| formula | space group | system | method | remark | result |
|---|---|---|---|---|---|
| orthorhombic URuB4 | Cmmm | neutral V_B defect, Wyckoff position 4j (0, 0.41, 0.5), B-rich limit | r2SCAN meta-GGA | - | unrelaxed formation energy 1.97 eV; change of net moment 0.2 μB |
| monoclinic hafnium(IV) oxide | P2_1/c | Al_Hf-F_O pair | HSE06 hybrid DFT | the host may rearrange around Al_Hf–F_O(+2) | transition level above valence band (+2/+1) 0.23 eV; transition level below conduction band (+2/+1) 5.45 eV |
| LaScxRh1−xO3 (x = 0.75) | Pnma | randomly substituted solid solution | HSE06 hybrid DFT | - | theoretical band gap 3.4 eV |
| tetragonal ordered ZnSe0.5S0.5 | P-4m2 | N_S defect | r2SCAN with HSE06 band edges | - | transition level above valence band (0/-1) 0.10 eV; transition level below conduction band (0/-1) 2.66 eV |